Simulation summary

[transition-state theory on optB88-vdW//r2SCAN+rVV10] bare TiN(100), reaction [C4H9S]* + ZnEt2 → Et* + [C4H9S]ZnEt (ZnEt2 = diethylzinc) at a full inhibitor layer of butanethiol (bound by BuSH → C4H9S* + ½ H2; 5.6 per nm²), 1.78 nm² cell, gas at 10 Pa (remark: not checked against measurements; from a constrained structure, not a true saddle; in the adsorbed product the ligand only bridges to the surface; its electronic state is in doubt; other bonds change too; the products lie above the transition state; the reference layer relaxed to a lower form; the top may be a constrained point on the way into the layer; with estimated vibrations): log10 of the site-normalized net reaction rate in s⁻¹ at 150 °C, with competing channels neglected = -21.7, log10 of the site-normalized net reaction rate in s⁻¹ at 250 °C, with competing channels neglected = -16.7, log10 of the site-normalized net reaction rate in s⁻¹ at 350 °C, with competing channels neglected = -13.2
[rev-vdW-DF2//r2SCAN+rVV10] amorphous SiO2 with 4.1 OH per nm², reaction O-H* + HfCl4 → O-HfCl3* + HCl at a full inhibitor layer of (dimethylamino)dimethyl(3,3,3-trifluoropropyl)silane (bound by SiMe2(C2H4CF3)(NMe2) + H* → SiC5H10F3* + C2H7N; 2.1 per nm²), less one molecule per cell,, 1.45 nm² cell (remark: not checked against measurements; one patch of a glass that a learned potential made; the slab has a lower form): transition-state energy referenced to the reactants at infinite separation = -0.18 eV, reaction barrier from the adsorbed state = 0.53 eV, change in transition-state energy on inhibition, inhibited minus uninhibited, most favourable site on each surface = 0.28 eV, ΔE, separated reactants → adsorbed products = -0.53 eV, reaction energy including product desorption, relative to the separated reactants = -0.18 eV
[transition-state theory on rev-vdW-DF2//r2SCAN+rVV10] bare Cu(111), reaction Ru(tmm)(CO)3 → Ru(tmm)(CO)2* + CO* (Ru(tmm)(CO)3 = tricarbonyl(trimethylenemethane)ruthenium) at a full inhibitor layer of benzenethiol (bound by PhSH → C6H5S* + ½ H2; 5.4 per nm²), less one molecule per cell,, 1.48 nm² cell, gas at 10 Pa (remark: not checked against measurements; a higher saddle may lie on the way; a lower path may exist; the inhibitors move aside, over an unknown barrier; with estimated vibrations): log10 k_fwd (k_fwd in s⁻¹, adsorbed reactant) at 250 °C = -25.5
[optB88-vdW//r2SCAN+rVV10] clean W(110) surface, dichlorobis(cyclopentadienyl)hafnium adsorbed on a full inhibitor layer of aniline (bound by aniline → C6H6N* + ½ H2; 2.7 per nm²), less one molecule per cell,, 1.48 nm² cell (remark: not checked against measurements): molecular adsorption energy (negative if bound) = -1.14 eV
[HSE06-D3(BJ)//r2SCAN+rVV10] a-HfO2 (6.7 OH/nm²), reaction O-H* + Hf(NMe2)4 → O-Hf(NMe2)3* + HNMe2 (Hf(NMe2)4 = tetrakis(dimethylamido)hafnium) at a full inhibitor layer of octylphosphonic acid (bound by OctPO3H2 + OH* → PC8H17O3* + H* + H2O; 5.0 per nm²), 1.19 nm² cell (remark: not checked against measurements; from a constrained structure, not a true saddle; one patch of a glass that a learned potential made; the reference layer relaxed to a lower form): transition-state energy referenced to the reactants at infinite separation = 15.30 eV, reaction barrier from the adsorbed state = 15.90 eV, change in transition-state energy on inhibition, inhibited minus uninhibited, most favourable site on each surface = 17.35 eV
[r2SCAN+rVV10] ruthenium (0001) surface with an ordered (2×2) oxygen adlayer in hcp hollows at 1/4 monolayer coverage, reaction [C4H9S]* + MoO2Cl2 → Cl* + [C4H9S]MoO2Cl at a full inhibitor layer of butanethiol (bound by BuSH → C4H9S* + ½ H2; 5.7 per nm²), less one molecule per cell,, 1.76 nm² cell (remark: not checked against measurements; the reference layer relaxed to a lower form): ΔE, separated reactants → adsorbed products = -0.67 eV, reaction energy including product desorption, relative to the separated reactants = 1.11 eV
[transition-state theory on optB88-vdW//r2SCAN+rVV10] OH-terminated wurtzite ZnO(0001) with a bridging hydroxyl density of 5.6 nm⁻², reaction MoO2Cl2 → MoO2Cl* + Cl* at a full inhibitor layer of aniline (bound by aniline + OH* → C6H6N* + H2O; 4.9 per nm²), less one molecule per cell,, 1.44 nm² cell, gas at 10 Pa (remark: not checked against measurements; from a constrained structure, not a true saddle; in the adsorbed product the ligand only bridges to the surface; other bonds change too; the polar slab has an unscreened field; the product can fall back, so it assumes a further step that takes 1 s; the top may be a constrained point on the way into the layer; the top of the way in, as none of the reaction's own was located; with estimated vibrations): log10 of the site-normalized net reaction rate in s⁻¹ at 250 °C, with competing channels neglected = -2.1, log10 of the site-normalized net reaction rate in s⁻¹ at 400 °C, with competing channels neglected = -3.6, log10 of the site-normalized net reaction rate in s⁻¹ at 550 °C, with competing channels neglected = -5.4
[transition-state theory on optB88-vdW//r2SCAN+rVV10] Si3N4 (amorphous, 4.3 F and 4.3 NH per nm² of surface), (1-ethyl-1,4-cyclohexadiene)(ethylbenzene)ruthenium adsorbed, 1.16 nm² cell (remark: not checked against measurements; crowded by its periodic images; one patch of a glass that a learned potential made; the slab has a lower form): Arrhenius activation energy of molecular desorption at 250 °C = 1.10 eV, log10 of the molecular desorption rate constant in s⁻¹ at 150 °C = 5.1, log10 of the molecular desorption rate constant in s⁻¹ at 250 °C = 7.7, log10 of the molecular desorption rate constant in s⁻¹ at 350 °C = 9.4, log10 of the molecular desorption rate constant in s⁻¹ at 450 °C = 10.6